DFT results

optB88-vdW//rev-vdW-DF2 predicts that the reaction Ni(CH2CHCH2)2(g) → Ni(s) + CH3CHCH2(g) + CH2CCH2(g) (remark: this method missed its lab check, putting depositions too far uphill) has a ZPE-uncorrected reaction energy (electronic energies only) of 0.18 eV, a free energy of reaction, ΔGr, at 200 °C and a partial pressure of 1 bar for each gas of -0.73 eV, a free energy of reaction, ΔGr, at 300 °C and a partial pressure of 1 bar for each gas of -0.91 eV and a free energy of reaction, ΔGr, at 400 °C and a partial pressure of 1 bar for each gas of -1.08 eV.
r2SCAN+rVV10//rev-vdW-DF2 gives the reaction Co(acac)3(g) + 1/2 H2(g) + 2 SiH4(g) → CoSi2(s) + 2 CH2CO(g) + 5 C2H4(g) + CO(g) + 3 H2O(g) (acac: acetylacetonate) (remark: this method missed its lab check, putting depositions too far uphill) a ZPE-uncorrected reaction energy (electronic energies only) of 5.42 eV, a free energy of reaction, ΔGr, at 200 °C and a partial pressure of 1 bar for each gas of -0.60 eV, a free energy of reaction, ΔGr, at 300 °C and a partial pressure of 1 bar for each gas of -1.84 eV and a free energy of reaction, ΔGr, at 400 °C and a partial pressure of 1 bar for each gas of -3.06 eV.
optB88-vdW//rev-vdW-DF2 predicts that the reaction Mo((CH3)3CN)2(N(CH3)2)2(g) + 6 (CH3)3CNH2(g) → Mo(s) + 12 CH3CH2CH3(g) + 5 N2(g) (remark: this method missed its lab check, putting depositions too far uphill) has a ZPE-uncorrected reaction energy (electronic energies only) of -1.96 eV, a free energy of reaction, ΔGr, at 200 °C and a partial pressure of 1 bar for each gas of -10.10 eV, a free energy of reaction, ΔGr, at 300 °C and a partial pressure of 1 bar for each gas of -11.63 eV and a free energy of reaction, ΔGr, at 400 °C and a partial pressure of 1 bar for each gas of -13.13 eV.
RPBE//rev-vdW-DF2 gives the reaction TiBr4(g) + 2 Si2H6(g) → TiSi2(s) + 2 SiBr2(g) + 6 H2(g) (remark: this method missed its lab check, putting depositions too far uphill) a ZPE-uncorrected reaction energy (electronic energies only) of 2.69 eV, a free energy of reaction, ΔGr, at 200 °C and a partial pressure of 1 bar for each gas of -0.31 eV, a free energy of reaction, ΔGr, at 300 °C and a partial pressure of 1 bar for each gas of -0.87 eV and a free energy of reaction, ΔGr, at 400 °C and a partial pressure of 1 bar for each gas of -1.44 eV.
optB88-vdW//rev-vdW-DF2 predicts that the reaction 3 Al(CH3)3(g) + 1/2 [RhCl3]2(g) + 3/2 H2(g) → Rh(s) + 3 Al(CH3)2Cl(g) + 3 CH4(g) (remark: this method missed its lab check, putting depositions too far uphill) has a ZPE-uncorrected reaction energy (electronic energies only) of -7.18 eV, a free energy of reaction, ΔGr, at 200 °C and a partial pressure of 1 bar for each gas of -7.33 eV, a free energy of reaction, ΔGr, at 300 °C and a partial pressure of 1 bar for each gas of -7.41 eV and a free energy of reaction, ΔGr, at 400 °C and a partial pressure of 1 bar for each gas of -7.48 eV.
RPBE//rev-vdW-DF2 gives the reaction Ni(acac)2(g) + 4 SiH3Cl(g) → NiSi2(s) + 2 SiCl2(g) + 3 C2H2(g) + 4 CO(g) + 10 H2(g) (acac: acetylacetonate) (remark: this method missed its lab check, putting depositions too far uphill) a ZPE-uncorrected reaction energy (electronic energies only) of 13.24 eV, a free energy of reaction, ΔGr, at 200 °C and a partial pressure of 1 bar for each gas of 2.32 eV, a free energy of reaction, ΔGr, at 300 °C and a partial pressure of 1 bar for each gas of 0.40 eV and a free energy of reaction, ΔGr, at 400 °C and a partial pressure of 1 bar for each gas of -1.53 eV.
optB88-vdW//rev-vdW-DF2 predicts that the reaction Ru(PF3)5(g) + 15 HCOOH(g) → Ru(s) + 15 CO2(g) + 5 PH3(g) + 15 HF(g) (remark: this method missed its lab check, putting depositions too far uphill) has a ZPE-uncorrected reaction energy (electronic energies only) of 9.51 eV, a free energy of reaction, ΔGr, at 200 °C and a partial pressure of 1 bar for each gas of -4.64 eV, a free energy of reaction, ΔGr, at 300 °C and a partial pressure of 1 bar for each gas of -7.18 eV and a free energy of reaction, ΔGr, at 400 °C and a partial pressure of 1 bar for each gas of -9.74 eV.
RPBE//rev-vdW-DF2 predicts that the reaction TaCl5(g) + 9/2 Si2H6(g) → TaSi2(s) + 5/2 SiCl2(g) + 9/2 H2(g) + 9/2 SiH4(g) (remark: this method missed its lab check, putting depositions too far uphill) has a ZPE-uncorrected reaction energy (electronic energies only) of 1.65 eV, a free energy of reaction, ΔGr, at 200 °C and a partial pressure of 1 bar for each gas of -1.94 eV, a free energy of reaction, ΔGr, at 300 °C and a partial pressure of 1 bar for each gas of -2.60 eV and a free energy of reaction, ΔGr, at 400 °C and a partial pressure of 1 bar for each gas of -3.27 eV.
RPBE//rev-vdW-DF2 predicts that the reaction Ir(MeCp)(cod)(g) + 4/11 (CH3)3CNH2(g) → Ir(s) + 1.886 cod(g) + 4/11 HCN(g) (cod: 1,5-cyclooctadiene) (remark: this method missed its lab check, putting depositions too far uphill) has a ZPE-uncorrected reaction energy (electronic energies only) of 0.64 eV, a free energy of reaction, ΔGr, at 200 °C and a partial pressure of 1 bar for each gas of -0.12 eV, a free energy of reaction, ΔGr, at 300 °C and a partial pressure of 1 bar for each gas of -0.28 eV and a free energy of reaction, ΔGr, at 400 °C and a partial pressure of 1 bar for each gas of -0.43 eV.
rev-vdW-DF2 gives the reaction IrH(PF3)4(g) + AlH(CH3)2(g) → IrAl(s) + 4 PF3(g) + 2 CH4(g) (remark: this method missed its lab check, putting depositions too far uphill) a ZPE-uncorrected reaction energy (electronic energies only) of -1.64 eV, a free energy of reaction, ΔGr, at 200 °C and a partial pressure of 1 bar for each gas of -4.30 eV, a free energy of reaction, ΔGr, at 300 °C and a partial pressure of 1 bar for each gas of -4.83 eV and a free energy of reaction, ΔGr, at 400 °C and a partial pressure of 1 bar for each gas of -5.34 eV.
RPBE//rev-vdW-DF2 predicts that the reaction 13/3 AlH3(N(CH3)3)(g) + TiI4(g) → Al3Ti(s) + 4/3 AlI3(g) + 13/3 N(CH3)3(g) + 13/2 H2(g) (remark: this method missed its lab check, putting depositions too far uphill) has a ZPE-uncorrected reaction energy (electronic energies only) of -1.66 eV, a free energy of reaction, ΔGr, at 200 °C and a partial pressure of 1 bar for each gas of -5.78 eV, a free energy of reaction, ΔGr, at 300 °C and a partial pressure of 1 bar for each gas of -6.57 eV and a free energy of reaction, ΔGr, at 400 °C and a partial pressure of 1 bar for each gas of -7.38 eV.
optB88-vdW//rev-vdW-DF2 gives the reaction Nb(CH3)3Cl2(g) + 37/4 SiH2Cl2(g) → NbSi2(s) + 17/4 SiCl4(g) + 3 SiH3CH3(g) + 3 H2(g) + 7/2 HCl(g) (remark: this method missed its lab check, putting depositions too far uphill) a ZPE-uncorrected reaction energy (electronic energies only) of -0.52 eV, a free energy of reaction, ΔGr, at 200 °C and a partial pressure of 1 bar for each gas of -1.74 eV, a free energy of reaction, ΔGr, at 300 °C and a partial pressure of 1 bar for each gas of -1.96 eV and a free energy of reaction, ΔGr, at 400 °C and a partial pressure of 1 bar for each gas of -2.19 eV.
r2SCAN+rVV10//rev-vdW-DF2 gives the deposition of MoSi₂(s) from Mo(CO)₆(g) and 2/3 Si₃H₈(g), releasing 6 CO(g) and 8/3 H₂(g) (remark: this method missed its lab check, putting depositions too far uphill) a ZPE-uncorrected reaction energy (electronic energies only) of 3.29 eV, a free energy of reaction, ΔGr, at 200 °C and a partial pressure of 1 bar for each gas of -1.38 eV, a free energy of reaction, ΔGr, at 300 °C and a partial pressure of 1 bar for each gas of -2.27 eV and a free energy of reaction, ΔGr, at 400 °C and a partial pressure of 1 bar for each gas of -3.14 eV.